We ran DFT-r2SCAN on Ti₂W₂CoPt₃Si₈ (space group No. 12) and found that its mean distance from Pt to its 6 nearest neighbours is 2.514 Å and its mean distance from Co to its 6 nearest neighbours is 2.353 Å.
When CoPt2Si3 (space group P21/m) is calculated with DFT-r2SCAN, the mean distance from Pt to its 6 nearest neighbours is 2.510 Å.
When Pd₂PtNiS₈ (space group No. 12) is calculated with HSE06+D3, the mean distance from Pt to its 6 nearest neighbours is 2.359 Å and the mean distance from Pd to its 6 nearest neighbours is 2.360 Å.